{"compound": "Lu3HfPd4", "space_group": "Cm", "method": "r²SCAN+SOC", "density of states within about 0.2 eV of the Fermi energy [states/eV per atom]": 0.537}
{"compound": "CdZn3S3Se", "space_group": "R3m", "system": "+4.5% shear strain between [0001] and [11-20]", "method": "B3PW91", "theoretical smallest direct gap [eV]": 2.623}
{"compound": "PdNiIn", "space_group": "P4/nmm", "method": "DFT-PBEsol", "frequency of the lowest Γ-point optical mode (negative values denote imaginary frequencies) [cm⁻¹]": 68.58}
{"compound": "InSeH", "space_group": "P-1", "system": "on the lattice of AuSeH", "method": "rVV10", "density of states within about 0.2 eV of the Fermi energy [states/eV per atom]": 0.359}